Calculated properties

amorphous Al2O3 with 7.2 OH per nm², reaction O-H* + MoO2Cl2 → O-MoO2Cl* + HCl at a full inhibitor layer of butyltrihydroxysilane (bound by Si(nBu)(OH)3 + OH* → SiC4H11O3* + H2O; 3.6 per nm²), less one molecule per cell,, 1.11 nm² cell | r2SCAN+rVV10 (remark: not checked against measurements; an unconfirmed saddle; one patch of a glass that a learned potential made; the slab has a lower form) | transition-state energy (relative to the separated reactants): -0.92 eV | activation barrier (from the adsorbed state): 0.04 eV
amorphous SiO2 with 4.1 OH per nm², reaction WF6 → WF5* + F* at a full inhibitor layer of bis(dimethylamino)dimethylsilane (bound by SiMe2(NMe2)2 + H* → SiC4H12N* + C2H7N; 2.1 per nm²), 1.45 nm² cell | optB88-vdW//r2SCAN+rVV10 (remark: not checked against measurements; an unconfirmed saddle; one patch of a glass that a learned potential made; the slab has a lower form) | transition-state energy (relative to the separated reactants): 1.09 eV | activation barrier (from the adsorbed state): 1.66 eV | shift of the transition-state energy by the inhibitor (inhibited less uninhibited surface, each at its best site): 0.70 eV